Calculated properties

## orthorhombic CrIr(100) surface in Pmma, orthorhombic, slab thickness = 6.3 Å
GGA-PBEsol results
magnetic moment per atom: 0.24 μB/atom

## monoclinic Fe₃In₄ in C2/m, monoclinic
GGA-PBEsol results
formation enthalpy: 0.11 eV/atom

## Zr3N2 in R3m, (11-20) surface, 9.6 Å film
MVS results
electronic DOS in a window of about ±0.2 eV centered on the Fermi energy: 0.569 states/eV per atom

## orthorhombic Cs₄CdHgTe₄ in I222, orthorhombic
GGA-PBEsol results
atomic volume: 44.4 Å³/atom

## hexagonal Ru₅Ir(101̄0) surface in P6̄2m, hexagonal, slab thickness = 12.1 Å
SCAN+rVV10 results
remark: doubtful: it includes the strain energy of another functional's geometry
surface energy σ: 4.11 J/m^2

## orthorhombic Ta₄Nb₅W in Amm2, orthorhombic
r²SCAN results
formation enthalpy: -0.01 eV/atom

## monoclinic Pt₂CoNi₃Cu₆ in Cm, monoclinic
MACE-MPA-0 (machine-learned potential) results
atomic volume: 12.4 Å³/atom

## tetragonal NiCr₂S₄ in I4₁/amd, tetragonal, substitutional Zn impurity at the Ni site (Zn(Ni)), on 1 of 4 sublattice sites
r²SCAN-L results
remark: doubtful
electronic DOS in a window of about ±0.4 eV centered on the Fermi energy: 0.410 states/eV per atom
DOS spin polarization near EF: 79.50 %
total spin magnetic moment of the cell: 18.14 Bohr magnetons
highest spin magnetic moment among all atomic sites: 2.722 Bohr magnetons

## monoclinic ordered CaS₀.₈Se₀.₂(010) surface in C2/m, monoclinic, slab thickness = 6.0 Å
HSE results
surface energy σ: 1.01 J/m^2

## orthorhombic MoReS₄ in Pmmn, orthorhombic, two-dimensional (2D) nanosheet, N = 2 layers
r²SCAN+D3(BJ) results
cleavage energy: 0.50 J/m^2

## orthorhombic indium(I) bromide in Cmcm, orthorhombic, substitutional Cd impurity at the In site (Cd(In)), on 1 of 12 sublattice sites
PBEsol+D3 results
theoretical highest occupied to lowest unoccupied eigenvalue gap: 0.000 eV

## AgInHfS3 in Cmcm, (110) surface, 7.0 Å film
GGA-PBEsol results
EA: 4.26 eV